Ba2SrAg3In9 (space group Fmm2, orthorhombic)
functional: HSE06
theoretical bandgap energy: 0.0 eV

ZrPdAl (space group Imma, orthorhombic)
functional: PET-MAD-S 1.6 (machine-learned potential)
formation energy from the elements: -0.8 eV/atom

ZnAl2Se4 (space group R-3m, rhombohedral)
functional: r2SCAN+D3(BJ)
electron effective mass m*: 0.38 m0

Cd2SSe (space group P3m1, trigonal), +2.25% shear strain between [11-20] and [1-100]
functional: r2SCAN
hole effective mass (harmonic mean over directions): 0.349 m0
energy relative to the unstrained structure: 0.665 meV atom⁻¹
shearing stress: 0.340 GPa

BeP2 (space group P21/c, monoclinic), at 5 GPa
functional: HSE06
theoretical bandgap energy: 1.7 eV

KNaTa2O6 (space group Amm2, orthorhombic), at 2.5 GPa
functional: HSE06@PBE
theoretical smallest direct gap: 4.230 eV

Cd2Sn2STe3 (space group P4mm, tetragonal), on the lattice of Pb2Sn2STe3
functional: HSE06
theoretical bandgap energy: 0.0 eV

ReTe2Cl12 (space group P-1), -2.4% uniaxial strain along [001]
functional: evGW0@r2SCAN
theoretical bandgap energy: 2.9 eV

cubic CsHgCl3 (space group Pm-3m)
functional: r2SCAN
remark: without LO-TO splitting
highest-frequency Γ mode without LO–TO splitting: 216 cm^-1